DFT results

Formula, Case, Functional, Remark, "Common logarithm of the fraction of sites occupied by the intact molecule at equilibrium at 250 °C, disregarding reactions"
clean W(110) surface, "methoxo(methyl)bis(methylcyclopentadienyl)hafnium adsorbed on a full inhibitor layer of aniline (bound by aniline → C6H6N* + ½ H2; 2.0 per nm²), less one molecule per cell,, 1.48 nm² slab cell, gas phase at 10 Pa", transition-state theory on rev-vdW-DF2//r2SCAN+rVV10, not checked against measurements; with estimated vibrations, -1.4
a-Si3N4 with an areal density of 4.3 per nm² for NH2 and 4.3 per nm² for NH, "HfCl4 adsorbed on a full inhibitor layer of dichlorodimethylsilane (bound by SiMe2Cl2 + H* → SiC2H6Cl* + HCl; 2.6 per nm²), less one molecule per cell,, 1.16 nm² slab cell, gas phase at 10 Pa", transition-state theory on optB88-vdW//r2SCAN+rVV10, not checked against measurements; one patch of a glass that a learned potential made; the slab has a lower form; with estimated vibrations, 0.0
amorphous HfO2 with 6.7 OH/nm², "HfI4 adsorbed on a full inhibitor layer of (dimethylamino)trimethylsilane (bound by SiMe3(NMe2) + H* → SiC3H9* + C2H7N; 2.5 per nm²), less one molecule per cell,, 1.19 nm² slab cell, gas phase at 10 Pa", transition-state theory on rev-vdW-DF2//r2SCAN+rVV10, not checked against measurements; it binds more strongly between the inhibitors; one patch of a glass that a learned potential made; with estimated vibrations, -6.7
amorphous SiO2 with 4.1 OH/nm², "WCl5 adsorbed, 1.45 nm² slab cell, gas phase at 10 Pa", transition-state theory on optB88-vdW//r2SCAN+rVV10, not checked against measurements; one patch of a glass that a learned potential made; the slab has a lower form, -3.7